Computed values

YbAuSb in No. 186 by SCAN+rVV10 (remark: doubtful: it includes the strain energy of another functional's geometry) => formation energy -1.10 eV/atom
MnPd4Cu4 in No. 139 by DFT-LDA (remark: doubtful: it includes the strain energy of another functional's geometry) => formation energy -0.06 eV/atom
V7W2Mo2 in No. 12 by PET-OMAD-S (machine-learned potential) => formation energy -0.09 eV/atom
HfSn2S6 in No. 12 by MACE-MPA-0+D3(BJ) (machine-learned potential) => formation energy -0.91 eV/atom
BaSbO3 in No. 12 by DFT-LDA (remark: doubtful: it includes the strain energy of another functional's geometry) => formation energy -2.37 eV/atom
ScRu2CoGa4 in No. 166 by DFT (PBEsol) => formation energy -0.41 eV/atom
MgPdGa in No. 107 by DFT (r2SCAN) => formation energy -0.57 eV/atom
lead monoxide in No. 186, ultrathin sheet, 1 layer by MACE-MPA-0 (machine-learned potential) (remark: doubtful: it includes the strain energy of another functional's geometry) => formation energy -1.19 eV/atom
CdZn2STe2 in I-4m2 by DFT (r2SCAN) => formation energy -0.63 eV/atom
Hf5N4 in No. 87 by BEEF-vdW (remark: doubtful: it includes the strain energy of another functional's geometry) => formation energy -1.51 eV/atom
Y2VIr2Rh in No. 12 by DFT-LDA (remark: doubtful: it includes the strain energy of another functional's geometry) => formation energy -0.78 eV/atom
Ba2SiTe4 in No. 11 by DFT (r2SCAN) => formation energy -1.29 eV/atom
SrAlSi2 in No. 164 by WC (remark: doubtful: it includes the strain energy of another functional's geometry) => formation energy -0.39 eV/atom
KLi2As in R-3m by DFT (PBEsol) => formation energy -0.58 eV/atom
SnAs4S7 in No. 8 by PET-MAD-S 1.6 (machine-learned potential) (remark: doubtful: it relaxed to a cell whose proportions differ from the given one's by over 8%) => formation energy -0.15 eV/atom
Pb3CdS4 in No. 44 by hybrid DFT (HSE06) => formation energy -0.53 eV/atom
AgCuAl2Te4 in No. 121 by DFT (r2SCAN) => formation energy -0.41 eV/atom
HfZrBi in No. 62 by DFT (PBEsol) => formation energy -0.30 eV/atom
Ba2MgGa7 in P-4m2 by hybrid DFT (HSE06) => formation energy -0.46 eV/atom
Co2Pt3Mn4 in No. 12 by TM (remark: doubtful: it includes the strain energy of another functional's geometry) => formation energy -0.08 eV/atom
TiNi3Zn2 in P4/mmm by MACE-MPA-0 (machine-learned potential) => formation energy -0.30 eV/atom
HfZr2N3 in No. 11 by hybrid DFT (HSE06) => formation energy -1.83 eV/atom
lithium metathioborate in No. 122 by rMS-RPBEl => formation energy -0.78 eV/atom
Mg2LaPd2 in I4/mmm by vdW-DF3-opt2 (remark: doubtful: it includes the strain energy of another functional's geometry) => formation energy -0.66 eV/atom